ZnO2 (Pa-3), +3% uniaxial strain along [111] by DFT (PBEsol) -> volume 9.8 Å3/atom
Mo2IrAg2Pt3 (Pmm2), -3% uniaxial strain along [001] by hybrid DFT (HSE06) -> theoretical bandgap 0.00 eV
Lu2InGaC2O2 (P3m1) by hybrid DFT (HSE06) -> theoretical bandgap 2.08 eV
Na2CN2 (C2/m), +2% biaxial strain in the (001) plane by hybrid DFT (HSE06) -> largest N–ligand distance in the first coordination shell 1.232 Å, lattice strain Δd/d0 of the (001) planes -1.737 %
Sb6GaP4As3 (R3m), on the lattice of In6GaP4As3 by hybrid DFT (HSE06) -> theoretical bandgap 0.00 eV
ScPO4 (Cmcm) by DFT (r2SCAN) -> G_VRH 65.43 GPa, E_Hill 161.8 GPa, ν_VRH 0.237, longitudinal wave speed cL in a polycrystal 7.605 km/s, polycrystalline shear wave velocity 4.466 km/s
Fe3CoPdCu (P3m1) by HISS -> D(E) averaged from about 0.2 eV below to about 0.2 eV above EF 0.343 states/eV per atom, spin polarisation near the Fermi level -39.73 %, maximum atom-resolved spin moment 3.272 Bohr magnetons
2H-YCuO2 (P6_3/mmc), -4.5% biaxial strain in the (0001) plane, other dimensions held by DFT (r2SCAN) -> theoretical bandgap 3.01 eV; vs experimental value: unstrained YCuO2 (phase not stated): optical gap 3.5 eV